Calculated properties

α-cristobalite SiO2(101) surface with 4.9 single silanol groups per nm², C atom (in C8H17FeN2; bonded to 3 H and C; C-C 1.50 Å) of the adsorbed product of the step O-H* + Fe(iPr-amd)2 → O-Fe(iPr-amd)* + HiPr-amd (iPr-amd = N,N'-diisopropylacetamidinato), coverage 0.61 per nm²
functional: r2SCAN ΔSCF on r2SCAN+rVV10 geometries
remark: its lab check passed, but had no case like this; the product may have lower forms; less sure, as electrons probably drifted into a level that the hole pulls down
BE(C 1s) relative to E_vac of the surface prior to adsorption (single-line experimental calibration): 290.75 eV

Cu(111) (clean surface), C atom (bonded to O and Ni) of intact adsorbed Ni(CO)4, coverage 1.14 per nm²
functional: RPBE ΔSCF on r2SCAN+rVV10 geometries
remark: its lab check passed, but had no case like this
binding energy of the C 1s photoemission line (zero at the Fermi level, calibrated using one measured line): 286.43 eV

clean β-Si3N4(0001) slab, C atom (in C8H12Pt; bonded to 3 H and Pt; C-Pt 2.00 Å) of reacted Pt(MeCp)Me3 (split into C9H15Pt (on N and Si) and H (on N)), coverage 0.67 per nm²
functional: HSE06 ΔSCF on r2SCAN+rVV10 geometries
remark: its lab check passed, but had no case like this; the surface is metastable, as it has a lower form; other products may be lower
BE(C 1s) relative to E_vac of the surface prior to adsorption (single-line experimental calibration): 290.46 eV

Pd(111) (clean surface), C atom (in C2H5; bonded to 2 H and C, and to Pd of the surface) of the adsorbed product of the step ZnEt2 → ZnEt* + Et*, coverage 0.95 per nm²
functional: RPBE ΔSCF on r2SCAN+rVV10 geometries
remark: its lab check passed, but had no case like this; the product may have lower forms
binding energy of the C 1s photoemission line (zero at the Fermi level, calibrated using one measured line): 283.18 eV

Ir(111)-(2×2) with 0.25 ML of O in fcc sites, C atom (bonded to 3 H and C; one of 2 alike) of intact adsorbed SiH3(NEt2), coverage 0.98 per nm²
functional: r2SCAN ΔSCF on r2SCAN+rVV10 geometries
remark: its lab check passed, but had no case like this; at best metastable, as a reacted form is lower
binding energy of the C 1s photoemission line (zero at the Fermi level, calibrated using one measured line): 284.12 eV

p(2×2) asymmetric-dimer reconstruction of clean Ge(100), C atom (bonded to 3 H and C; one of 2 alike) of intact adsorbed AlMe2(OiPr), coverage 0.78 per nm²
functional: r2SCAN ΔSCF on r2SCAN+rVV10 geometries
remark: its lab check passed, but had no case like this
BE(C 1s) relative to E_vac of the surface prior to adsorption (single-line experimental calibration): 289.46 eV

Mo(110) (clean surface), C atom (bonded to 2 H, N and C; C-N 1.47 Å, C-C 1.52 Å; one of 5 alike) of intact adsorbed Hf(NEt2)4, coverage 0.65 per nm²
functional: r2SCAN ΔSCF on r2SCAN+rVV10 geometries
remark: its lab check passed, but had no case like this
binding energy of the C 1s photoemission line (zero at the Fermi level, calibrated using one measured line): 285.67 eV

clean (001)-oriented monoclinic HfO2 surface, C atom (bonded to 3 C and Ru) of intact adsorbed Ru(EtCp)2, coverage 0.95 per nm²
functional: PBEsol ΔSCF on r2SCAN+rVV10 geometries
remark: its lab check passed, but had no case like this; the surface is metastable, as it has a lower form; partly dissociated, with a bond stretched by over 18%; a bond of the surface opens
BE(C 1s) relative to E_vac of the surface prior to adsorption (single-line experimental calibration): 290.74 eV

clean TiN(100) surface, C atom (in C2H5; bonded to 3 H and C; one of 2 alike) of the adsorbed product of the step ZnEt* → Zn* + Et* (earlier: ZnEt2 dissociates at its bond to Et), coverage 0.86 per nm²
functional: PBEsol ΔSCF on r2SCAN+rVV10 geometries
remark: its lab check passed, but had no case like this; the product may have lower forms
binding energy of the C 1s photoemission line (zero at the Fermi level, calibrated using one measured line): 284.89 eV

hydroxylated α-Al2O3(0001), with 15.3 bridging OH per nm², C atom (in a molecule with no bond to the surface; bonded to H and 2 N; C-N 1.33 to 1.34 Å) of intact adsorbed 1,2,4-triazole, coverage 0.73 per nm²
functional: HSE06 ΔSCF on r2SCAN+rVV10 geometries
BE(C 1s) relative to E_vac of the surface prior to adsorption (single-line experimental calibration): 291.37 eV

hydroxyl-terminated wurtzite ZnO(0001) with bridging OH at a surface density of 5.6 nm⁻², C atom (in C6H15InN; bonded to 3 H and In) of the adsorbed product of the step O-H* + InMe2(dmp) → O-InMe(dmp)* + CH4 (dmp = 3-dimethylaminopropyl), coverage 0.92 per nm²
functional: HSE06 ΔSCF on r2SCAN+rVV10 geometries
remark: its lab check passed, but had no case like this; the slab has an unscreened polarization field; the slab's own field lowers the top's lines by roughly 0.2 eV against the substrate's; the product may have lower forms
BE(C 1s) relative to E_vac of the surface prior to adsorption (single-line experimental calibration): 287.27 eV

Ta(110) (clean surface), C atom (in C5H12AlO; bonded to 2 H and Al, and to 3 Ta of the surface) of reacted AlMe2(OiPr) (split into C5H12AlO (on Ta) and H (on Ta)), coverage 0.81 per nm²
functional: RPBE ΔSCF on r2SCAN+rVV10 geometries
remark: its lab check passed, but had no case like this; other products may be lower
binding energy of the C 1s photoemission line (zero at the Fermi level, calibrated using one measured line): 283.43 eV

Co(0001) (clean surface), C atom (bonded to 3 H and C) of intact adsorbed butanal, coverage 1.19 per nm²
functional: PBEsol ΔSCF on r2SCAN+rVV10 geometries
remark: its lab check passed, but had no case like this; the hole is probably overscreened in this small cell; a charge-transfer final state, so the main line may lie higher
binding energy of the C 1s photoemission line (zero at the Fermi level, calibrated using one measured line): 285.36 eV

clean anatase TiO2(101), C atom (bonded to H, O and 2 C) of intact adsorbed AlMe2(OiPr), coverage 0.86 per nm²
functional: PBEsol ΔSCF on r2SCAN+rVV10 geometries
remark: its lab check passed, but had no case like this
BE(C 1s) relative to E_vac of the surface prior to adsorption (single-line experimental calibration): 291.55 eV

AlN(10-10) with one NH2 adsorbed at each top-layer Al site and one H at each top-layer N site, C atom (in C4H13N2Si; bonded to 3 H and N; one of 4 alike) of the adsorbed product of the step N-H* + SiH(NMe2)3 → N-SiH(NMe2)2* + HNMe2, coverage 1.08 per nm²
functional: r2SCAN ΔSCF on r2SCAN+rVV10 geometries
remark: its lab check passed, but had no case like this; the product may have lower forms
BE(C 1s) relative to E_vac of the surface prior to adsorption (single-line experimental calibration): 290.15 eV

GaN(0001), with NH2 on three in four of the top Ga atoms and NH3 on the rest, C atom (in C5HF6O2, which has no bond to the surface; bonded to O and 2 C; one of 2 alike) of reacted hexafluoroacetylacetone (enol) (split into C5HF6O2 (with no bond to the surface) and H (on N)), coverage 0.95 per nm²
functional: r2SCAN ΔSCF on r2SCAN+rVV10 geometries
remark: its lab check passed, but had no case like this; the slab has an unscreened polarization field; the slab's own field lowers the top's lines by roughly 0.2 eV against the substrate's; other products may be lower
BE(C 1s) relative to E_vac of the surface prior to adsorption (single-line experimental calibration): 291.09 eV

clean GaAs(110) surface, C atom (bonded to H and 2 O) of intact adsorbed HCOOH, coverage 0.74 per nm²
functional: PBEsol ΔSCF on r2SCAN+rVV10 geometries
remark: its lab check passed, but had no case like this; less sure, as electrons probably drifted into a level that the hole pulls down
BE(C 1s) relative to E_vac of the surface prior to adsorption (single-line experimental calibration): 293.17 eV

NiSi(010) (clean surface, Pnma indexing, b = shortest axis), C atom (in C2H6N; bonded to 3 H and N; one of 2 alike) of reacted Sn(NMe2)4 (split into C6H18N3Sn (on Ni and Si) and C2H6N (on Si)), coverage 0.44 per nm²
functional: PBEsol ΔSCF on r2SCAN+rVV10 geometries
remark: its lab check passed, but had no case like this; the thin slab distorts; the surface is metastable, as it has a lower form; other products may be lower
binding energy of the C 1s photoemission line (zero at the Fermi level, calibrated using one measured line): 285.29 eV

Rh(111) (clean surface), C atom (in C4CrO4; bonded to O and Cr, and to Rh of the surface; C-O 1.21 Å, C-Cr 1.90 Å, C-surface Rh 2.10 Å) of reacted Cr(CO)6 (split into C4CrO4 (on Rh) and 2 × CO (on Rh)), coverage 1.01 per nm²
functional: PBEsol ΔSCF on r2SCAN+rVV10 geometries
remark: its lab check passed, but had no case like this; other products may be lower
binding energy of the C 1s photoemission line (zero at the Fermi level, calibrated using one measured line): 285.35 eV

dimerized Si(100) (2×1) fully covered by OH/H pairs, one per dimer, with the OH groups in line along one side of the row, C atom (in a molecule with no bond to the surface; bonded to 3 H and N; one of 2 alike) of intact adsorbed 1,3-dimethylimidazol-2-ylidene, coverage 0.85 per nm²
functional: r2SCAN ΔSCF on r2SCAN+rVV10 geometries
remark: the surface is metastable, as it has a lower form; at best metastable, as a reacted form is lower
BE(C 1s) relative to E_vac of the surface prior to adsorption (single-line experimental calibration): 291.48 eV

clean (-111)-oriented monoclinic ZrO2 surface, C atom (bonded to 3 F and C) of intact adsorbed CF3COOH, coverage 0.75 per nm²
functional: r2SCAN ΔSCF on r2SCAN+rVV10 geometries
remark: its lab check passed, but had no case like this; at best metastable, as a reacted form is lower; a bond of the surface opens
BE(C 1s) relative to E_vac of the surface prior to adsorption (single-line experimental calibration): 296.91 eV

clean MgO(100) surface, C atom (bonded to H, 2 C and Co; one of 5 alike) of intact adsorbed CoCp(CO)2, coverage 0.71 per nm²
functional: r2SCAN ΔSCF on r2SCAN+rVV10 geometries
remark: its lab check passed, but had no case like this; less sure, as electrons probably drifted into a level that the hole pulls down
BE(C 1s) relative to E_vac of the surface prior to adsorption (single-line experimental calibration): 290.54 eV

W(110) (clean surface), C atom (bonded to H, O and 2 C) of intact adsorbed AlMe2(OiPr), coverage 0.88 per nm²
functional: r2SCAN ΔSCF on r2SCAN+rVV10 geometries
remark: its lab check passed, but had no case like this; at best metastable, as a reacted form is lower
binding energy of the C 1s photoemission line (zero at the Fermi level, calibrated using one measured line): 286.24 eV

Ru(0001), with a full layer of H in fcc hollows, C atom (in a molecule with no bond to the surface; bonded to 3 H and O; 3.7 Å above the adsorbate-free surface's top heavy atom; one of 3 alike) of intact adsorbed Hf(OMe)4, coverage 0.99 per nm²
functional: RPBE ΔSCF on r2SCAN+rVV10 geometries
remark: its lab check passed, but had no case like this; the hole is probably overscreened in this small cell
binding energy of the C 1s photoemission line (zero at the Fermi level, calibrated using one measured line): 285.97 eV